Calculated properties

According to RPBE ΔSCF on r²SCAN+rVV10 geometries, a surface Ru atom (bonded to 9 Ru, and to O of the adsorbate; 1.2 Å below the adsorbate-free surface's top heavy atom) beside intact adsorbed benzaldehyde on O-precovered Ru(0001) (0.25 ML, hcp sites, 2×2) (at a coverage of 0.99/nm²) (remark: its lab check passed, but had no case like this; a bond of the surface opens) has a core-level Ru 3d5/2 binding energy (from the Fermi level, calibrated to one measured line) of 279.93 eV and a core-level Ru 3d5/2 binding-energy shift (relative to the substrate's own line) of -0.06 eV. According to PBEsol ΔSCF on r²SCAN+rVV10 geometries, a surface Ru atom (bonded to H, 6 Al and 4 Ru; level with the adsorbate-free surface's top heavy atom; one of 3 alike) beside reacted SiH3(NEt2) (split into C4H11NSi (on Al and Ru) and 2 × H (on Ru)) on bare RuAl(110) (coverage 1.00 per nm²) (remark: its lab check passed, but had no case like this; its calibration, in a metal, may not carry over; other products may be lower) has a core-level Ru 3d5/2 binding energy (from the Fermi level, calibrated to one measured line) of 278.65 eV.